Calculated properties

[r2SCAN+rVV10] lone iridium (Ir) atom on free-standing monolayer h-BN with an isolated B vacancy, lattice stretched 2% in both in-plane directions (remark: this method missed its lab check): binding energy (at its deepest site, against the free atom, positive if bound) = 9.25 eV, energy relative to the free atom (at the transition state for passing through) = -7.56 eV, energy relative to bulk Ir (at its deepest site) = -1.67 eV, energy relative to bulk Ir (at the transition state for passing through) = 0.02 eV, energy relative to an adatom on the pristine sheet (at its deepest site) = -8.07 eV, energy relative to an adatom on the pristine sheet (at the transition state for passing through) = -6.37 eV
[HSE06+rVV10 on r2SCAN+rVV10 geometries] isolated Rh atom on free-standing monolayer h-BN with a four-atom hole (one N and its 3 neighbours) passivated by one H on each of its 6 rim atoms (remark: the same calculation in r2SCAN+rVV10 missed its lab check): binding energy (at its deepest site, against the free atom, positive if bound) = 1.15 eV, energy relative to the free atom (at the transition state for passing through) = -0.56 eV, energy relative to an adatom on the pristine sheet (at its deepest site) = -0.19 eV, energy relative to an adatom on the pristine sheet (at the transition state for passing through) = 0.40 eV
[HSE06+rVV10 on r2SCAN+rVV10 geometries] single Co atom on free-standing monolayer 1H-WSe2 with one Se of the top layer substituted by O (remark: the same calculation in r2SCAN+rVV10 missed its lab check): binding energy (at its deepest site, against the free atom, positive if bound) = 0.81 eV, energy relative to the free atom (at the transition state for passing through) = 0.89 eV, energy relative to an adatom on the pristine sheet (at its deepest site) = -0.02 eV, energy relative to an adatom on the pristine sheet (at the transition state for passing through) = 1.69 eV
[r²SCAN] Cu [Fm-3m], Ru-F pair (Ru on Cu's site and F on Cu's site), 108-site supercell, 4.34 Å apart, on lattice sites 4.37 Å apart, sharing 1 host neighbour (remark: this method missed its lab check on indium's pairs in Cu and Ag): binding energy (positive if they attract) = 0.036 eV
[HSE06+rVV10 on r2SCAN+rVV10 geometries] Cs adatom on a free-standing 1H-MoSe2 monolayer with a V_Se2 column vacancy (top and bottom Se of the same column missing) (remark: the same calculation in r2SCAN+rVV10 missed its lab check): binding energy (at its deepest site, against the free atom, positive if bound) = 3.06 eV, energy relative to the free atom (at the transition state for passing through) = 1.04 eV, energy relative to an adatom on the pristine sheet (at its deepest site) = -1.25 eV, energy relative to an adatom on the pristine sheet (at the transition state for passing through) = 2.86 eV
[rev-vdW-DF2 on r2SCAN+rVV10 geometries] single Cd atom on free-standing monolayer 1H-WS2 with a single W vacancy (remark: the same calculation in r2SCAN+rVV10 missed its lab check): binding energy (at its deepest site, against the free atom, positive if bound) = 1.61 eV, energy relative to an adatom on the pristine sheet (at its deepest site) = -1.45 eV
[RPBE on r2SCAN+rVV10 geometries] one Ta atom on free-standing monolayer 1H-WSe2 with O in place of one Se of the upper face (remark: the same calculation in r2SCAN+rVV10 missed its lab check; a lower state that displaces an atom of the sheet isn't counted): binding energy (at its deepest site, against the free atom, positive if bound) = 2.94 eV, energy relative to an adatom on the pristine sheet (at its deepest site) = -1.75 eV
[r2SCAN+rVV10] single In adatom on suspended graphene containing a divacancy with its 4 edge atoms alternately replaced by N and O (remark: this method missed its lab check): binding energy (at its deepest site, against the free atom, positive if bound) = 2.62 eV, energy relative to the free atom (at the transition state for passing through) = -0.36 eV, energy relative to bulk In (at its deepest site) = 0.03 eV, energy relative to bulk In (at the transition state for passing through) = 2.29 eV, energy relative to an adatom on the pristine sheet (at its deepest site) = -1.68 eV, energy relative to an adatom on the pristine sheet (at the transition state for passing through) = 0.58 eV
[PBEsol on rescaled r2SCAN geometries] Ir [Fm-3m, cubic], pair of carbon and hydrogen interstitials, supercell of 108 sites, pair distance 4.08 Å, 1 shared host neighbour, C with 6 and H with 6 neighbouring Ir (remark: not checked against measurements): binding energy (positive if they attract) = -0.127 eV
[RPBE on r2SCAN+rVV10 geometries] one Al atom on suspended single-layer 1H-MoSe2 with a vacancy cluster of one Mo plus three nearest-neighbour Se atoms, cut from the top face (remark: the same calculation in r2SCAN+rVV10 missed its lab check): binding energy (at its deepest site, against the free atom, positive if bound) = 3.78 eV, energy relative to the free atom (at the transition state for passing through) = -3.34 eV, energy relative to an adatom on the pristine sheet (at its deepest site) = -2.99 eV, energy relative to an adatom on the pristine sheet (at the transition state for passing through) = -2.55 eV
[r2SCAN+rVV10] 1T-PtSe2 monolayer, free-standing, with one top-side Se point vacancy and one Ru atom (remark: this method missed its lab check): binding energy (at its deepest site, against the free atom, positive if bound) = 5.20 eV, energy relative to bulk Ru (at its deepest site) = 1.47 eV, energy relative to an adatom on the pristine sheet (at its deepest site) = -2.18 eV
[rev-vdW-DF2 on r2SCAN+rVV10 geometries] individual K atom on a free-standing 1H-WSe2 membrane with a hole of one W atom and the six Se atoms bonded to it (remark: the same calculation in r2SCAN+rVV10 missed its lab check; the empty opening is metastable): binding energy (at its deepest site, against the free atom, positive if bound) = 3.25 eV, energy relative to the free atom (at the transition state for passing through) = -2.50 eV, energy relative to an adatom on the pristine sheet (at its deepest site) = -2.35 eV, energy relative to an adatom on the pristine sheet (at the transition state for passing through) = -1.60 eV
[RPBE on r2SCAN+rVV10 geometries] one Pt atom on free-standing monolayer h-BN with a six-atom hole (one ring) (remark: the same calculation in r2SCAN+rVV10 missed its lab check): binding energy (at its deepest site, against the free atom, positive if bound) = 6.52 eV, energy relative to an adatom on the pristine sheet (at its deepest site) = -5.49 eV
[HSE06+rVV10 on r2SCAN+rVV10 geometries] one W atom on suspended single-layer 1H-MoSe2 with a vacancy cluster of one Mo plus three nearest-neighbour Se atoms, cut from the top face (remark: the same calculation in r2SCAN+rVV10 missed its lab check): binding energy (at its deepest site, against the free atom, positive if bound) = 8.21 eV, energy relative to the free atom (at the transition state for passing through) = -6.34 eV, energy relative to an adatom on the pristine sheet (at its deepest site) = -6.65 eV, energy relative to an adatom on the pristine sheet (at the transition state for passing through) = -4.78 eV
[r2SCAN+rVV10] single Al adatom on freestanding 1H-MoS2 monolayer with a vertical O_S + O_S substitutional pair (remark: this method missed its lab check): binding energy (at its deepest site, against the free atom, positive if bound) = 2.32 eV, energy relative to the free atom (at the transition state for passing through) = 1.29 eV, energy relative to bulk Al (at its deepest site) = 1.41 eV, energy relative to bulk Al (at the transition state for passing through) = 5.02 eV, energy relative to an adatom on the pristine sheet (at its deepest site) = -0.75 eV, energy relative to an adatom on the pristine sheet (at the transition state for passing through) = 2.86 eV
[HSE06+rVV10 on r2SCAN+rVV10 geometries] Li on free-standing graphene with an O_4 divacancy (O substituting rim carbons) (remark: the same calculation in r2SCAN+rVV10 missed its lab check): binding energy (at its deepest site, against the free atom, positive if bound) = 2.79 eV, energy relative to an adatom on the pristine sheet (at its deepest site) = -1.47 eV
[rev-vdW-DF2] single Zr atom on freestanding pristine monolayer 1H-TaS2 (remark: the same calculation in r2SCAN+rVV10 missed its lab check): binding energy (at its deepest site, against the free atom, positive if bound) = 7.47 eV, energy relative to the free atom (at the transition state for passing through) = -3.56 eV, energy relative to bulk Zr (at its deepest site) = -1.12 eV, energy relative to bulk Zr (at the transition state for passing through) = 2.80 eV
[RPBE on r2SCAN+rVV10 geometries] one Ti atom on free-standing monolayer h-BN with a six-atom hole (one ring) whose 6 rim atoms each carry one H (remark: the same calculation in r2SCAN+rVV10 missed its lab check): binding energy (at its deepest site, against the free atom, positive if bound) = 0.48 eV, energy relative to an adatom on the pristine sheet (at its deepest site) = -0.11 eV
[PBEsol on rescaled r2SCAN geometries] Al [Fm-3m], N-O pair (interstitial N and interstitial O), 108-site supercell, 3.24 Å apart, sharing no host neighbours, N beside 4 Al, O beside 4 Al (remark: not checked against measurements; takes r2SCAN's k-mesh correction, which is too large for this functional; the interaction reaches far, so further shells and periodic images may matter): binding energy (positive if they attract) = 0.095 eV
[HSE06+rVV10 on r2SCAN+rVV10 geometries] single Hf atom on free-standing graphene with a divacancy whose rim is decorated with one H on each of its 4 atoms (remark: the same calculation in r2SCAN+rVV10 missed its lab check; a lower state that displaces an atom of the sheet isn't counted): binding energy (at its deepest site, against the free atom, positive if bound) = 3.76 eV, energy relative to an adatom on the pristine sheet (at its deepest site) = -2.14 eV
[RPBE on r2SCAN+rVV10 geometries] single Ir adatom on a free-standing pristine 1T-ZrS2 monolayer (remark: the same calculation in r2SCAN+rVV10 missed its lab check): binding energy (at its deepest site, against the free atom, positive if bound) = 4.57 eV
[RPBE on r2SCAN+rVV10 geometries] single Bi atom on free-standing monolayer 1H-WSe2 with a single W vacancy (remark: the same calculation in r2SCAN+rVV10 missed its lab check): binding energy (at its deepest site, against the free atom, positive if bound) = 1.98 eV, energy relative to the free atom (at the transition state for passing through) = 0.24 eV, energy relative to an adatom on the pristine sheet (at its deepest site) = -2.04 eV, energy relative to an adatom on the pristine sheet (at the transition state for passing through) = 0.18 eV
[HSE06+rVV10 on r2SCAN+rVV10 geometries] single Ti atom on freestanding pristine monolayer 1H-MoTe2 (remark: the same calculation in r2SCAN+rVV10 missed its lab check): binding energy (at its deepest site, against the free atom, positive if bound) = 4.58 eV, energy relative to the free atom (at the transition state for passing through) = -0.97 eV
[r2SCAN+rVV10] one Pd atom on free-standing monolayer 1H-MoSe2 with one Mo vacancy (remark: this method missed its lab check): binding energy (at its deepest site, against the free atom, positive if bound) = 6.58 eV, energy relative to the free atom (at the transition state for passing through) = -6.51 eV, energy relative to bulk Pd (at its deepest site) = -2.15 eV, energy relative to bulk Pd (at the transition state for passing through) = -2.07 eV, energy relative to an adatom on the pristine sheet (at its deepest site) = -4.10 eV, energy relative to an adatom on the pristine sheet (at the transition state for passing through) = -4.02 eV
[HSE06+rVV10 on r2SCAN+rVV10 geometries] one Cu atom on free-standing pristine monolayer 1H-MoS2, at 6% biaxial tension (remark: the same calculation in r2SCAN+rVV10 missed its lab check): binding energy (at its deepest site, against the free atom, positive if bound) = 2.37 eV, energy relative to the free atom (at the transition state for passing through) = -0.32 eV
[r2SCAN+rVV10] one K atom on free-standing monolayer 1T-HfSe2 with one Se vacancy in the upper face (remark: this method missed its lab check; a site away from the opening is lower): binding energy (at its deepest site, against the free atom, positive if bound) = 2.44 eV, energy relative to bulk K (at its deepest site) = -1.52 eV, energy relative to an adatom on the pristine sheet (at its deepest site) = 0.22 eV
[rev-vdW-DF2 on r2SCAN+rVV10 geometries] single Cr atom on free-standing graphene with a divacancy whose rim is decorated with one H on each of its 4 atoms (remark: the same calculation in r2SCAN+rVV10 missed its lab check; a lower state that displaces an atom of the sheet isn't counted): binding energy (at its deepest site, against the free atom, positive if bound) = 1.20 eV, energy relative to an adatom on the pristine sheet (at its deepest site) = -0.79 eV
[r²SCAN] Rh [Fm-3m, cubic], Al_Rh + O_i defect complex, 108-site supercell, pair distance 1.76 Å, no shared host neighbors, O coordinated to 3 Rh (remark: not checked against measurements; the interaction reaches far, so further shells and periodic images may matter): binding energy (positive if they attract) = 0.856 eV
[HSE06+rVV10 on r2SCAN+rVV10 geometries] Al adatom on substrate-free graphene with a nanopore of four missing atoms (one C and its three nearest neighbours) (remark: the same calculation in r2SCAN+rVV10 missed its lab check): binding energy (at its deepest site, against the free atom, positive if bound) = 2.77 eV, energy relative to the free atom (at the transition state for passing through) = -1.92 eV, energy relative to an adatom on the pristine sheet (at its deepest site) = -1.63 eV, energy relative to an adatom on the pristine sheet (at the transition state for passing through) = -0.78 eV
[rev-vdW-DF2 on r2SCAN+rVV10 geometries] single Fe atom on freestanding pristine monolayer 1H-MoSe2 (remark: the same calculation in r2SCAN+rVV10 missed its lab check): binding energy (at its deepest site, against the free atom, positive if bound) = 1.86 eV, energy relative to the free atom (at the transition state for passing through) = -1.15 eV
[RPBE on r2SCAN+rVV10 geometries] one Zr atom adsorbed on free-standing monolayer h-BN with a six-atom (one-ring) hole whose 6 rim atoms are each capped by one H (remark: the same calculation in r2SCAN+rVV10 missed its lab check): binding energy (at its deepest site, against the free atom, positive if bound) = 0.90 eV, energy relative to the free atom (at the transition state for passing through) = -0.70 eV, energy relative to an adatom on the pristine sheet (at its deepest site) = -0.44 eV, energy relative to an adatom on the pristine sheet (at the transition state for passing through) = -0.23 eV
[HSE06+rVV10 on r2SCAN+rVV10 geometries] single W adatom on a free-standing pristine 1T-HfSe2 monolayer (remark: the same calculation in r2SCAN+rVV10 missed its lab check; may not be converged): binding energy (at its deepest site, against the free atom, positive if bound) = 4.05 eV, energy relative to the free atom (at the transition state for passing through) = -2.31 eV